Calculated properties

Within r2SCAN+rVV10, tetragonal (P42/nmc) Hf0.5Zr0.5O2 with Si on 6.25% of the cation sites (clamped to the polar phase's (111) plane at -3% biaxial strain, in its own lowest orientation, one quasi-random Hf15Zr15Si2O64 cell) (remark: this method missed its lab check; the tetragonal cell is distorted, and is tetragonal only on average) is found to have an average low-frequency dielectric constant at constant strain of 23.7, a clamped out-of-plane static dielectric constant, with the fourfold axis tilted about 55° from the normal of 21.4, a smallest principal component of the clamped static dielectric tensor of 18.3, a second-largest principal static permittivity at constant strain of 21.9 and a largest principal static dielectric constant at fixed strain of 31.1.